First-principles data

crystal	system	method	⟨d⟩ of the stretching bonds [Å]
α-cristobalite SiO2(101) with 4.9 single silanols per nm²	band of the O-H stretch of weakly hydrogen-bonded OH bonded to Si (the higher in wavenumber of 2 such; 2 modes per cell) at the reacting site before the step O-H* + SiH2I2 → O-SiH2I* + HI, 1.6 nm² cell	rev-vdW-DF2	0.976